Computed values

We ran r2SCAN+rVV10 on Ba3Ac2UAs6 [C2/m] and found that its mean net atomic charge of Ba from Bader analysis is 1.32 e, its mean net atomic charge of Ac from Bader analysis is 1.82 e, its mean net atomic charge of U from Bader analysis is 1.77 e and its mean net atomic charge of As from Bader analysis is -1.56 e. We ran r2SCAN+rVV10 on In3SbTe6 [P21/m] and found that its band-gap shift per unit pressure is -64.9 meV/GPa, its calculated dE_g/d ln V is 1.44 eV, its calculated change in the smallest direct energy gap per unit volumetric strain is 0.39 eV and its K is 22.2 GPa.